Computed values

formula; symmetry; case; functional; remark; result
reaction Si2Cl6* → 2 SiCl3* on Co/Si-terminated CoSi(100) precovered with 0.6 iPr-dad per nm²; -; 1.56 nm² cell, iPr-dad: 1,4-diisopropyl-1,4-diazabutadiene; RPBE//rev-vdW-DF2; "the saddle is mainly another motion than the bond's breaking; further bonds break past the saddle"; transition-state energy referenced to the vapor-phase reactant 0.77 eV
non-crystalline In–Ga–Zn oxide with [In]:[Ga]:[Zn] = 3:1:1; -; "O atom (bonded to 4 In; 3.10 Å from the defect) at an O vacancy holding one H (charge -1; as H on metal; the missing O was bonded to 3 In and 1 Ga; nearest metals Ga at 1.6 Å, In at 1.8 Å, In at 2.3 Å, In at 2.7 Å and In at 3.4 Å)"; r2SCAN meta-GGA; "not checked against measurements; a learned potential made the glass; metals trap two of the electrons, and in HSE06 such forms are almost never as stable as charge +1; without the cell's charged background, about 0.2 eV higher per unit of positive charge; with the core hole its sign may differ"; "O 1s binding energy shift without final-state effects, relative to the O average in the defect-free film 0.01 eV; ΔE_B(O 1s, initial state) with respect to the same site in the defect-free cell 0.04 eV"
adsorbed CCHC on Ir(111) with preadsorbed O at 5.8 atoms/nm²; -; 1.03 nm² cell; RPBE//rev-vdW-DF2; the same calculation in rev-vdW-DF2 missed its lab check on clean surfaces; "formation energy w.r.t. CH4(g) + H2(g) 5.60 eV; adsorption energy difference from the bare surface (positive if weaker) 0.78 eV"
the aqueous conversion of [Bi(C2H8N2)2(H2O)4]³⁺ (distorted dodecahedral, singlet, ligand bound by 4 amine N) to [Bi(C2H8N2)2(H2O)3]³⁺ (pentagonal bipyramidal, singlet, ligand bound by 4 amine N); -; "balanced by liquid water; ligand, in any protonation state: ethylenediamine"; PBE0-D3(BJ)/SMD//B3LYP-D4 with no outer waters; not checked against measurements; standard Gibbs energy change (ΔG°, 25 °C) -10.0 kJ/mol
rhombohedral LaAlO3; R-3c; vacancy of La, net spin 5 μB at charge +2 and 4 μB at charge +1; HISS; such values missed their lab check; "ħω_eff, charge state q = +2, along the +2/+1 configuration coordinate 27 meV; reorganization energy in charge state +1, from the optimized geometry of charge state +2 1.37 eV; mean number of phonons emitted (Huang–Rhys factor) on relaxing in charge state +1 from the charge +2 geometry 39; ħω_eff, charge state q = +1, along the +2/+1 configuration coordinate 30 meV"
Ge(111) with one H on each top Ge atom; -; etch step (*Ge)SiBr3 + H(g) → *Ge• + SiHBr3(g) (H• breaking the last Si-Ge back bond, from the Si side), 1.25 nm² cell; HSE06-D3(BJ)//r2SCAN+rVV10; not checked against measurements; "ΔE_r from isolated reactants to desorbed products -0.56 eV; reaction energy from the separated reactants to the adsorbed products, before desorption -1.15 eV; energy of the desorbed gaseous product relative to its adsorbed state 0.60 eV"
tetragonal TiO2; I41/amd, No. 141; anatase structure, in shear on (010) along [100], other stresses relaxed; r2SCAN meta-GGA; past the first instability in r2SCAN; "strain normal to the shear plane at 17.5% shear strain -0.3 %; strain normal to the shear plane at 21% shear strain -0.3 %; strain normal to the shear plane at 24.5% shear strain -0.3 %; strain normal to the shear plane at 28% shear strain -0.3 %; strain normal to the shear plane at 31.5% shear strain -0.1 %; strain normal to the shear plane at 35% shear strain 0.2 %"
A-type La2O3; -; defect pair of N on the O site and Si on the La site, charge +1, spin 1/2, on the O site with 6 La at a mean 2.73 Å, about Cs symmetry, nucleus: O with 1 Si at 1.65 Å and 3 La at 2.67 to 2.82 Å, 3.15 Å from the atom with the most spin, mean of 2 alike; r2SCAN on HSE06 geometries; "this charge is never the stable one; in a test radical the isotropic part was over 25% off the all-electron value"; "¹⁷O A_iso -5.68 MHz; ¹⁷O anisotropic HFCC A_aniso (A∥ = A_iso + 2A_aniso) -2.95 MHz"
single fluorine atom on a pristine suspended single-layer 1H-MoS2 membrane; -; -; RPBE-D3(0) on r2SCAN+rVV10 geometries; "r2SCAN+rVV10 missed the one such barrier measured; bonds of the sheet break open; partly strain, at r2SCAN+rVV10's lattice constant"; "transition-state energy E_TS for penetration (isolated-atom reference) 2.08 eV; transition-state energy for passing through the sheet, relative to ½ F2 3.06 eV"
SiO2-on-Si3N4 structure; -; "Si dangling bond (backed by three N) with Al in place of the Si (charge -1; spin moment 1 μB; 2.1 Å into the amorphous Si3N4 from the interface; nearest its centre are Al at 0.0 Å, N at 1.8 Å and N at 1.9 Å) in a stack"; PBEsol on HSE06 geometries; "atoms' shifts narrowly missed their lab check; one small model of the interface"; initial-state Si 2p binding energy shift due to the defect, for a single atom 3.6 Å from the defect centre -0.40 eV
aqueous conversion of [Zr(C4H3O6)(OH)2(H2O)2]⁻ (distorted pentagonal bipyramidal, singlet, ligand bound by 1 alcohol O, 1 alcohol OH and 1 carboxyl O, protonated at coordinated alcohol O) to [Zr(C4H3O6)(OH)2(H2O)]⁻ (octahedral, singlet, ligand bound by 1 alcohol O and 2 carboxyl O, protonated at alcohol O); -; "balanced by liquid water; ligand, in any protonation state: L-tartrate"; PBE0-D3(BJ)/SMD//B3LYP-D4 with no outer waters; not checked against measurements; standard Gibbs energy change (ΔG°, 25 °C) -21.4 kJ/mol
cyclopentadiene adsorbed on Rh(100); -; -; detailed balance with unit sticking on optB88-vdW//rev-vdW-DF2; the same calculation in rev-vdW-DF2 missed its lab check on binding energies; "log10(k_d/s⁻¹) for desorption at 200 °C -8.9; log10(k_d/s⁻¹) for desorption at 300 °C -4.2; log10(k_d/s⁻¹) for desorption at 400 °C -1.0"
fluorinated monoclinic HfO2(-111), with 18.3 F per nm²; -; "F atom (bonded to Mo; F-Mo 1.82 Å; one of 4 alike) of intact adsorbed MoF6, coverage 0.76 per nm²"; r2SCAN ΔSCF on r2SCAN+rVV10 geometries; "not checked against measurements; the surface is metastable, as it has a lower form; a bond of the surface opens"; initial-state term of ΔE_B(F 1s) relative to F attached to Mo in MoF6 gas 1.12 eV
α-cristobalite SiO2(101) with 4.9 Q3 silanols (single Si-OH) per nm²; -; "reaction O-ZnMe* + O3 → O-Zn(OOOMe)* (oxidant's insertion; following O-H* + ZnMe2 → O-ZnMe* + CH4; the grafted Zn is bonded to one O of the surface), 1.63 nm² cell"; transition-state theory on RPBE//r2SCAN+rVV10; "not checked against measurements; a spin crossing wasn't calculated; one determinant describes ozone poorly"; "base-10 logarithm of the per-site rate (s⁻¹, per free site) of barrier crossing from the gas at 1 Torr and 300 °C -0.2; base-10 logarithm of the per-site rate (s⁻¹, per free site) of barrier crossing from the gas at 1 Torr and 400 °C 0.1"
monoclinic ZrO2; P21/c, No. 14; defect pair of Ca on the Zr site and Ti on the Zr site, in its lowest form at each charge; r2SCAN meta-GGA; not checked against measurements; "ΔV_rel (q = -2, E_F = E_V) 5.8 Å3; relaxation volume (charge state -2, electron reservoir at the CBM) 5.5 Å3; dE_f/dε_∥ ((001) biaxial strain, tension positive, charge state -2, E_F = E_VBM) -68 meV/%; formation energy change per unit tensile strain under [100] uniaxial stress, q = -2, E_F at the valence band maximum -99 meV/%"
isolated Mg adatom at the B-type step (triangular microfacet) on Ru(0001); -; -; DFT (PBEsol); -; "minimum Ru distance at the step's foot 2.73 Å; QTAIM charge at the foot of the step 1.27 e; magnitude of the Hirshfeld spin moment at the step's foot 0.00 μ_B"
ordered Hf0.5Zr0.5O2; Pc, No. 7; defect pair of W on the Hf site and interstitial H, polar orthorhombic phase, Hf and Zr in alternate (001) planes, charge -2, C1 symmetry, local vibrational mode: the 3rd highest of 3; r2SCAN meta-GGA; may lie within the host's longitudinal optical band; "fraction of the mode's kinetic energy localized on the defect's H atom 0.70; fraction of the mode's kinetic energy on a nearby O atom 0.12; modal KE fraction (O neighbour, 2.12 Å from defect H) 0.02"
gaseous WCl5(NiPr2); -; name: pentachloro(diisopropylamido)tungsten; ωB97M-V//ωB97X-D3(BJ); -; "N(2p) character of the hole left by vertical ionisation 46 %; Cl(3p) character of the hole left by vertical ionisation 26 %; W(5d) character of the hole left by vertical ionisation 13 %; C(2p) character of the hole left by vertical ionisation 12 %; hole-orbital RMS radius (vertical ionisation) 2.1 Å"
excess Pd atom in non-crystalline Mo2C; -; relaxed from the largest voids, mean over sites; PBEsol on r2SCAN geometries; "the same calculation in r2SCAN missed its lab check; a learned potential made the glass; other atoms move most in some hops; some hops don't start from their lowest state; single hops understate the barrier to diffusion"; "E_m of the easiest single hop 1.83 eV; saddle-point solution energy of the lowest-barrier hop vs. bulk Pd 3.09 eV"
4H-SiC; -; defect pair of As on the Si site and vanadium on the Si site, 4H polytype, charge +1, spin 1/2, on the hexagonal site of Si and the quasi-cubic site of Si, about Cs symmetry, nucleus: Si with 4 C at 1.87 to 1.90 Å, 3.04 Å from the atom with the most spin; PBEsol on HSE06 geometries; the isotropic part lacks core polarization; "²⁹Si Fermi contact term -51.1 MHz; ²⁹Si anisotropic hyperfine parameter b (with A∥ = a + 2b) -2.57 MHz"
reaction 12/13 ZrAl3(s) + AlH3(N(CH3)3)(g) → 9/13 Al4C3(s) + AlN(s) + 12/13 ZrC(s) + 6 H2(g); -; -; r2SCAN+rVV10//rev-vdW-DF2; this method missed its lab check, putting depositions too far uphill; "ZPE-uncorrected reaction energy (electronic energies only) -2.85 eV; Gibbs free energy of reaction at 200 °C and 1 bar partial pressure of each gas -6.42 eV; Gibbs free energy of reaction at 300 °C and 1 bar partial pressure of each gas -6.94 eV; Gibbs free energy of reaction at 400 °C and 1 bar partial pressure of each gas -7.49 eV"
hexagonal GaN; -; defect pair of Fe on the Ga site and Ge on the Ga site, charge 0, spin 2, about C1 symmetry, nucleus: Fe with 4 N at 2.02 to 2.10 Å, part of the defect and with the most spin; r2SCAN on HSE06 geometries; "transition-metal guests' couplings missed their lab check; the orbital term is left out, and may be large"; "⁵⁷Fe isotropic HFC constant -10.2 MHz; iron-57 axial hyperfine constant (A∥ − A_iso)/2 5.18 MHz"
ZB GaAs; -; defect pair of Si on the As site and a Ga vacancy, charge -1, spin 1/2, about Cs symmetry, nucleus: As with 3 Ga at 2.46 Å, with the most spin; PBEsol on HSE06 geometries; "this charge is never the stable one; not a gapped ground state in this method; the isotropic part lacks core polarization; in a test radical the isotropic part was over 25% off the all-electron value"; "Fermi contact hyperfine constant of ⁷⁵As 162 MHz; axial hyperfine interaction parameter b for ⁷⁵As (where A∥ = a + 2b) 92.1 MHz"
In substituting for Pd in amorphous Pd80Si20; -; mean over sites; PBEsol on r2SCAN geometries; "the same calculation in r2SCAN missed its lab check; a learned potential made the glass; some hops end in hardly any well; only 2 sites gave a value; sites were chosen for an easy hop of the host's atom"; Q − Q_self for the vacancy hop, with Pd as the self-diffusing atom (barrier difference less binding) -0.24 eV